| compound | symmetry | method | result |
|---|---|---|---|
| C24H16N2 | P-1 | r²SCAN+rVV10 | minimum C–H interatomic distance 1.08 Å; minimum C–N interatomic distance 1.16 Å; shortest C–C bond length 1.36 Å |
| K2AuSbBr6 | P1 | r²SCAN+rVV10 | minimum Au–Br interatomic distance 2.41 Å; minimum Sb–Br interatomic distance 2.65 Å; minimum K–Br interatomic distance 3.25 Å |
| Tl2CaThTe4 | P2/m | r²SCAN+rVV10 | minimum Th–Te interatomic distance 3.10 Å; minimum Ca–Te interatomic distance 3.18 Å; minimum Tl–Te interatomic distance 3.41 Å |
| Y2MnFe2 | Pmmn | r2SCAN | minimum Mn–Fe interatomic distance 2.49 Å; minimum Y–Fe interatomic distance 3.00 Å |
| K2AlCl4F | P4/mmm | r²SCAN+rVV10 | minimum Al–F interatomic distance 1.88 Å; minimum Al–Cl interatomic distance 2.31 Å; minimum K–Cl interatomic distance 3.16 Å |
| ScHf3Al8 | R3m | r2SCAN | shortest Al–Al bond length 2.63 Å; minimum Hf–Al interatomic distance 3.07 Å; minimum Sc–Al interatomic distance 3.09 Å |
| Sc3BO6 | Cmc21 | r2SCAN | minimum B–O interatomic distance 1.49 Å; minimum Sc–O interatomic distance 2.01 Å |
| Hf4AuC2N | R-3m | r2SCAN | minimum Hf–C interatomic distance 2.27 Å; minimum Hf–N interatomic distance 2.31 Å; minimum Hf–Au interatomic distance 2.92 Å |
| Ni6AlSb | P4/mmm | r2SCAN | minimum Ni–Al interatomic distance 2.49 Å; shortest Ni–Ni bond length 2.49 Å; minimum Ni–Sb interatomic distance 2.56 Å |
| ZrRhAu2 | I-4m2 | r2SCAN | minimum Rh–Au interatomic distance 2.88 Å; minimum Zr–Au interatomic distance 2.88 Å |
| Rb4V3F10 | I4/mmm | r²SCAN+U | minimum V–F interatomic distance 2.08 Å; minimum Rb–F interatomic distance 2.80 Å |
| La2Ni8As | Amm2 | r2SCAN | minimum Ni–As interatomic distance 2.32 Å; shortest Ni–Ni bond length 2.43 Å; minimum La–Ni interatomic distance 2.81 Å |
| Y12Co6Pt | Im-3 | r2SCAN | shortest Co–Co bond length 2.16 Å; minimum Y–Co interatomic distance 2.71 Å; minimum Y–Pt interatomic distance 3.39 Å |
| MoPt | P4/mmm | r2SCAN | shortest Mo–Mo bond length 2.71 Å; shortest Pt–Pt bond length 2.71 Å |
| InSb3 | Cmcm | r²SCAN+rVV10 | shortest Sb–Sb bond length 2.86 Å; minimum In–Sb interatomic distance 2.98 Å |
| RuIrGa2 | P4/mmm | r2SCAN | minimum Ru–Ga interatomic distance 2.58 Å; minimum Ir–Ga interatomic distance 2.63 Å |
| HgGaI | P3m1 | r²SCAN+rVV10 | minimum Hg–Ga interatomic distance 2.90 Å; minimum Ga–I interatomic distance 3.11 Å |
| Hg2SiTe4 | I-42m | r²SCAN+rVV10 | minimum Si–Te interatomic distance 2.52 Å; minimum Hg–Te interatomic distance 2.83 Å |
| Zr3Ni2PtZn3 | P-62m | r2SCAN | minimum Ni–Zn interatomic distance 2.55 Å; minimum Pt–Zn interatomic distance 2.57 Å; minimum Zr–Ni interatomic distance 2.73 Å |
| CsZnRhF6 | Imma | r2SCAN | minimum Zn–F interatomic distance 1.96 Å; minimum Rh–F interatomic distance 1.98 Å; minimum Cs–F interatomic distance 3.12 Å |
| Cs2NbAtBr5 | Fmm2 | r²SCAN+rVV10 | minimum Nb–Br interatomic distance 2.55 Å; minimum Nb–At interatomic distance 2.92 Å; minimum Cs–Br interatomic distance 3.82 Å |
| HfCr2Al4 | I4/mmm | r2SCAN | shortest Cr–Cr bond length 2.54 Å; shortest Al–Al bond length 2.57 Å; minimum Hf–Al interatomic distance 2.83 Å |
| PbMnSn2Cl8 | P-1 | r²SCAN+U+rVV10 | minimum Mn–Cl interatomic distance 2.53 Å; minimum Sn–Cl interatomic distance 2.62 Å; minimum Pb–Cl interatomic distance 2.88 Å |
| Co2PtSi4 | R-3m | r2SCAN | minimum Co–Si interatomic distance 2.27 Å; minimum Pt–Si interatomic distance 2.53 Å |
| Sc8C3O | R-3m | r2SCAN | minimum Sc–C interatomic distance 2.26 Å; minimum Sc–O interatomic distance 2.28 Å |
| RaInP | Pnma | r²SCAN+rVV10 | minimum In–P interatomic distance 2.63 Å; minimum Ra–P interatomic distance 3.27 Å |
| C5H5NO3SZn | P21/c | r²SCAN+rVV10 | minimum H–C interatomic distance 1.08 Å; minimum N–C interatomic distance 1.34 Å; minimum O–S interatomic distance 1.53 Å; minimum Zn–O interatomic distance 1.93 Å |
| Lu4Sc2C3S3 | C2/c | r2SCAN | minimum Sc–C interatomic distance 2.34 Å; minimum Lu–C interatomic distance 2.41 Å; minimum Sc–S interatomic distance 2.72 Å |
| Ce2Th3PuP6 | C2/m | r2SCAN | minimum Th–P interatomic distance 2.92 Å; minimum Pu–P interatomic distance 2.93 Å; minimum Ce–P interatomic distance 2.95 Å |
| cesium metatitanate (Cs2TiO3) | Cmcm | r2SCAN | minimum Ti–O interatomic distance 1.77 Å; minimum Cs–O interatomic distance 2.94 Å |
| Ba3Sr12In | P4/mmm | r2SCAN | minimum Sr–In interatomic distance 3.80 Å; shortest Sr–Sr bond length 3.80 Å; minimum Ba–Sr interatomic distance 4.15 Å |
| La6ZnSb15 | Imm2 | r²SCAN+rVV10 | minimum Zn–Sb interatomic distance 2.65 Å; shortest Sb–Sb bond length 2.86 Å; minimum La–Zn interatomic distance 3.21 Å; minimum La–Sb interatomic distance 3.27 Å |